At the r2SCAN+rVV10 level, Pm-3m RuAl (110) on Pm-3m KZnF<sub>3</sub> (100) (remark: this method failed a lab check: work of separation) shows a work per unit area to separate the interface into two free surfaces of 1.06 J m⁻².
According to r2SCAN+rVV10, P2/c ScTaO4(110) on F-43m BN(110) has a work per unit area to separate the interface into two free surfaces of 1.76 J m⁻², a shortest interfacial contact distance of 1.49 Å and an interface dipole barrier of -1.69 eV.